Calculated properties

With r2SCAN+rVV10, we obtain for the reaction B-C + H2 → B-H + H-C of one molecule with one B-C bond in a-SiBCN (8 at.% H, Si₂₈B₂₄N₅₄C₈H₁₀ supercell) (at one 1.72 Å bond picked for a low transition state, with the attacked B bonded to 1 N and 2 C, and the leaving C to 4 B at angles of 87°, 109° and 119° to the bond, in the product) (remark: the glass is a bond-switching model) a leaving-group distance d(B–C_lg) at the attacked B of 2.85 angstrom, a distance between the attacked B and the attacking H of the molecule of 1.19 angstrom, a r(attacking H···transferred H) of 2.09 angstrom and a distance of the transferred hydrogen atom from the leaving carbon atom of 1.11 angstrom.